The ligand transfer O* + TaF5 → O-TaF4* + F*, which hands F to a top Si atom (originally bonded to 4 O) on amorphous SiO$_2$ presenting 1.4 free OH per nm² (simulation cell with a 1.45 nm² cross-section parallel to the surface) was studied in r2SCAN+rVV10 (remark: one patch of a glass that a learned potential made; the site is in a strained three-membered ring; the surface is metastable, as it has a lower form), where its zero-point energy correction to the activation barrier, relative to the adsorbed state equals 0.01 eV, its ZPE(TS) − ZPE(separated reactants) equals 0.04 eV and its zero-point energy correction to the pre-reaction adsorption energy equals 0.03 eV.